Computed values

compound; space group; system; functional; remark; surface energy [J/m²]
(10-10) hexagonal La2PtAs2 surface; #194; t_film = 11.3 Å; r²SCAN+D3(BJ)-ATM+SOC; doubtful: it includes the strain energy of another functional's geometry; 1.46